O_i near the interfaces of the HfO$_{2}$/SiO$_{2}$/Si(110) stack, 0.7 Å into the amorphous SiO2 from interface 3, the second interface of SiO2 with HfO2, bonded to 1 Hf + 1 O at charge 0, bonded to 3 Hf at charge -2
functional: HISS
remark: one site in one model; one charge is only metastable; a lower state of another sort isn't counted; the same calculation in HSE06 missed its lab check
thermodynamic transition level ε(0/-1) relative to the Si valence band maximum: -1.03 eV

oxygen vacancy near the SiO$_{2}$/Si(110) interface, a-SiO$_{2}$ side, 0.6 Å from interface 2, site with 2 Si nearest neighbors
functional: HSE06
remark: one site in one model; one charge is only metastable; this method missed its lab check
thermodynamic transition level ε(+1/0) relative to the Si valence band maximum: -2.54 eV
(+1/0) charge transition level below the CBM of Si: 3.67 eV
E(+1/0) − E$_{V}$, with E$_{V}$ of amorphous SiO$_{2}$: 1.06 eV
thermodynamic transition level (+1/0), energy below the conduction band minimum of amorphous SiO$_{2}$: 6.42 eV